Within HSE06, Fe on Ga's site next to interstitial H in wurtzite GaN (P63mc) (net spin 5 μB at charge +1 and 4 μB at charge 0, in a metastable form at charge +1) is found to have an E(+1/0) - E_VBM of 1.07 eV and a donor ionization energy (+1/0) of 2.14 eV.
Within HSE06, a complex of a B-site vacancy and an O dopant on a N site in cubic boron nitride (charge 0, spin 1, about C3v symmetry, nucleus: N with 4 B at 1.56 to 1.58 Å, 2.46 Å from the atom with the most spin, mean of 6 alike) is found to have an isotropic ¹⁴N hfcc of 3.08 MHz, a ¹⁴N anisotropic hyperfine constant b (A∥ = a + 2b) of 1.13 MHz, a ¹⁴N NQCC of 0.18 MHz, an EFG asymmetry parameter η of 0.13, a Voronoi spin population of the atom of 0.035 electrons and a s-orbital spin population in the atom's PAW sphere of 0.003 electrons.
Within PW6B95-D3(BJ)//ωB97X-D3(BJ), the gas-phase protolysis MoBr4 + HCOOH → Mo(HCOO)Br3 + HBr (remark: the same calculation in ωB97M-V missed its lab check on transition metals' reaction enthalpies) is found to have a heat of reaction ΔH at 298 K of 28.3 kJ mol⁻¹.
Within HSE06 on r²SCAN geometries, an In atom (bonded to 4 O at 2.06 to 2.09 Å) in a-In–Ga–Zn–O with cation ratio In:Ga:Zn = 4:1:1 (melt-quench model no. 7, without defects) (remark: such values missed their lab check, which had only other elements; a learned potential made the glass) is found to have a ¹¹⁵In NMR quadrupolar coupling parameter C_Q of -176 MHz.
Within r²SCAN, diffusion of interstitial S in WSi2 (tungsten silicide) (I4/mmm, #139) (highest TS for 2D diffusion in the (001) plane, S coordination: 2 Si + 3 W) is found to have a Bader charge on S of -1.60 e and a volume of the S atom's Bader basin of 14.8 Å3.
Ni(CH3NC(CH3)NCH2) on the Al-terminated Ni2Al3(10-11) surface was studied in r²SCAN+rVV10//rev-vdW-DF2 (remark: the same calculation in rev-vdW-DF2 missed its lab check), where its E_f (vs. Ni(s), CH4(g), NH3(g), H2(g)) equals 2.89 eV.
An O atom (in HO2; bonded to O, and to Zn of the surface; accepting an H bond from O) of reacted H2O2 (split into HO2 (on Zn) and H (on O)) on hydroxylated wurtzite ZnO(0001), with 5.6 bridging OH per nm² (coverage 0.92 per nm²) was studied in r²SCAN on r²SCAN+rVV10 geometries (remark: the slab has an unscreened polarization field; other products may be lower; less sure, as electrons probably drifted into a level that the hole pulls down), where its atoms-in-molecules (AIM) charge on O with the core vacancy present and its charge counted equals -0.35 e and its increase in the adsorbate's Bader electron population with the core hole (an overestimate of the charge transfer) equals 0.43.
The removal of one surface atom as NH3(g) on AlN(0001) with F:Al(top) = 3:4 after 4.0 HF per nm² have adsorbed (surface unit cell of 1.00 nm²) was studied in r²SCAN+rVV10 (remark: not checked against measurements; a rebuilt layer, which a real surface needn't reach; an upper bound; the polar slab has an unscreened field), where its energy required for removal at the least strongly held site found, any ligands being taken from the surface equals 2.76 eV.
An O atom (bonded to 3 In and 1 Zn; 3.19 Å from the defect) at an O vacancy with one H 3.1 Å away (charge -1; as H on metal; the missing O was bonded to 1 Ga and 2 Zn; the metals nearest to the vacant site are Zn at 1.6 Å, Ga at 1.6 Å, Zn at 2.2 Å, Zn at 2.6 Å and In at 3.3 Å) in a-In–Ga–Zn–O with cation ratio In:Ga:Zn = 2:1:1 was studied in r²SCAN (remark: not checked against measurements; a learned potential made the glass; the structure isn't a minimum in HSE06; it may ionize in a larger cell; metals trap two of the electrons, and in HSE06 such forms are almost never as stable as charge +1; without the cell's charged background, about 0.2 eV higher per unit of positive charge; with the core hole its sign may differ), where its initial-state chemical shift of the O 1s binding energy from its mean in the defect-free film equals -0.64 eV and its O 1s binding energy shift without final-state effects, relative to the same atom in the absence of the defect equals -0.39 eV.
Within r²SCAN+rVV10, the reaction H2S(g) → SH* + H* (dissociative adsorption; SH goes to the Ge adatom and H to the Ge rest atom) at an adatom and the nearest rest atom (bare Ge and bare Ge) on clean germanium (111) surface with a 2×2 array of adatoms (surface cell area 1.66 nm²) is found to have a difference in zero-point energy between the transition state and the adsorbed state of -0.06 eV, a zero-point energy correction to the transition-state energy relative to the separated reactants of -0.03 eV, a ZPE contribution to the adsorption energy of the precursor state before reaction of 0.03 eV and a ΔZPE of reaction (separated reactants → product) of 0.05 eV.
A complex of a Sn dopant on a Si site and an Al dopant on a Si site in alpha-quartz silicon(IV) oxide (P3221, #154) (charge 0, spin 1/2, about C1 symmetry, nucleus: Sn with 4 O at 1.89 to 1.98 Å, part of the defect, 1.98 Å from the atom with the most spin) was studied in PBEsol on HSE06 geometries (remark: HSE06, which gave the structure, may spread the hole too far), where its Voronoi spin population of the atom equals -0.005 electrons.
Within PBE0-D3(BJ)/SMD//B3LYP-D4, bond-breaking attack by aqueous F⁻, with NH4⁺ present, on the Si–O bond of the low-k SiOCH model cluster Si(CH3)(OH)2–OSi(OH)3 (3 more waters included explicitly, 1 mol dm⁻³ etchant with its components already associated, proceeds associatively) (remark: this method missed its lab check; the change with temperature is unreliable) is found to have a log₁₀(k_TST/s⁻¹) per bond (80 °C, [preassociated etchant] = 1 M) of 2.4.
Within r²SCAN+rVV10, the reaction Si-F + H2S → Si-SH + HF of one molecule with one Si-F bond in amorphous Si36F8O68 representing fluorosilicate glass (SiOF) with 7 at.% F (for one reaction site picked to give a low-energy transition state, where F bonded to 1 Si is displaced from Si bonded to 1 F and 3 O, breaking a 1.58 Å bond) (remark: not checked against measurements; the glass is a bond-switching model) is found to have a relative energy ΔE of the reactant complex (free gas + empty glass = 0) of -0.49 eV.
Within rev-vdW-DF2, Ni(dmap)2 adsorbed on Ni/Si-terminated NiSi(111) precovered with 3.9 CH3 per nm² (1.54 nm² cell, dmap: 1-dimethylamino-2-propoxide) (remark: a bond is so stretched that an adsorbate may be little more than its pieces) is found to have a minimum bond length from adsorbed-species nickel to surface silicon of 2.15 Å, a minimum Ni-Ni bond length between adsorbate and surface of 2.65 Å, a minimum bond length from adsorbed-species oxygen to surface silicon of 1.69 Å, a longest intra-adsorbate C-C bond length of 1.54 Å, a longest C–O bond in the adsorbed species of 1.46 Å and a longest C–N bond in the adsorbed species of 1.50 Å.
Within ωB97M-V/C-PCM//B3LYP-D4, the breaking of the Si-N bond in a cluster model of SiCN, SiF3-N(CH3)2, by HF with H3O⁺ participation in the aqueous phase (3 more waters included explicitly, 1 mol dm⁻³ etchant with its components already associated, proceeds associatively) (remark: this method missed its lab check; ωB97M-V's Si-N barriers are far below those from measured etch rates) is found to have a ΔG‡(25 °C, largest rise from reactants or any earlier minimum) of 77.0 kJ mol⁻¹ and a log₁₀(k_TST/s⁻¹) per bond (25 °C, [preassociated etchant] = 1 M) of -0.7.
Within ωB97X-D3(BJ), the gas-phase abstraction Rh(MeCp)(chd) + NH2 → Rh(cyclo[CH2CHCHCHCHCH])(MeCp) + NH3 (chd: 1,3-cyclohexadiene) is found to have a change in entropy from reactants to products at 298 K and 1 bar of 12.4 J/(mol K) and a ZPE correction to ΔH_rxn of 4.4 kJ mol⁻¹.
Cleavage along the (210) plane of LiF (lithium fluoride) (Fm-3m, #225) (interlayer spacing 0.89 Å at the cut, mixed Li/F termination on both faces) was studied in r²SCAN+rVV10 on r²SCAN geometries (remark: not checked against measurements), where its relaxed work of separation W_sep in the 1×1 surface cell (both surfaces combined) equals 1.68 J/m2, its rigid decohesion energy (sum over both surfaces, no relaxation) equals 1.937 J/m2 and its maximum traction under rigid separation (estimated at the r2SCAN peak-traction opening) equals 13.4 GPa.
Within r²SCAN, a Mn dopant on a C site in Ti3SiC2 (titanium carbosilicide) (P63/mmc, #194) (remark: not checked against measurements) is found to have a dissolution energy of Mn with bulk Mn and diamond as reference states of 5.76 eV.
Within r²SCAN+rVV10, the band of the symmetric Ru-O stretch of O bonded to In and three Ru (mixed with the O-In stretch of In bonded to two C and O; one mode per cell) at the reacting site after the step InMe3 → InMe2* + Me* on p(2×2)-O on Ru(0001) at a quarter monolayer in hcp hollows (1.0 nm² supercell) (remark: not checked against measurements; the product may have lower forms) is found to have a surface-normal component of the infrared intensity per cell of 52 km/mol.
N on O's site with added F near the interface of amorphous Al2O3 on amorphous InGaZnO4 (6.5 Å into the amorphous InGaZnO4 from interface 1) was studied in HSE06 (remark: one site in one model; the glass itself may hold the carrier; includes a wider rearrangement of the stack; its depth differs with its charge; this method missed its lab check), where its defect level (+2/-2) above EV of a-InGaZnO4 equals 2.41 eV and its defect level (+1/-2) above EV of a-InGaZnO4 equals 2.41 eV.
A complex of a Zr dopant on an Y site and a Ca dopant on an Y site in cubic yttrium sesquioxide (global-minimum configuration found for each charge state) was studied in HSEsol (remark: not checked against measurements), where its lowest principal elastic dipole moment at charge 0 (positive sign: defect expands the lattice) equals -6.4 eV, its median of the three elastic dipole tensor eigenvalues for the defect with charge 0 (positive when the crystal tends to expand) equals -5.1 eV and its largest principal value of the elastic dipole tensor in charge state 0 (positive for lattice expansion) equals -3.5 eV.
Within rev-vdW-DF2, a bilayer of BiTeI (Te-Bi-I from the bottom) in AbC BcA stacking (registry given bottom first, anions in caps) (remark: not checked against measurements) is found to have a dipole potential step (upper vacuum relative to lower vacuum) of -782.6 mV, an interlayer shear mode frequency in the rigid-layer approximation of 10.4 cm^-1 and an interlayer breathing mode of rigid layers of 21.5 cm^-1.
Within r²SCAN on HSE06 geometries, a complex of an O-site vacancy and a Ti dopant on a Zr site in baddeleyite (zirconium(IV) oxide) (charge +1, spin 1/2, on the O site with 3 Zr at a mean 2.09 Å, about C1 symmetry, nucleus: Ti with 6 O at 1.95 to 2.33 Å, part of the defect and with the most spin) (remark: transition-metal guests' couplings missed their lab check; the orbital term is left out, and may be large; in a test radical the isotropic part was over 25% off the all-electron value) is found to have a dipolar hyperfine constant T for ⁴⁷Ti (A∥ = a_iso + 2T) of 13.5 MHz.
a bilayer of α-In2Se3-type Al2Te3 (fourfold side down) sliding from AbBcA BcCaB to AbBcA CaAbC stacking (registry given bottom first, anions in caps) was studied in optB86b-vdW (remark: not checked against measurements), where its lattice constant a (taken from the isolated layer and kept fixed) equals 4.090 Å.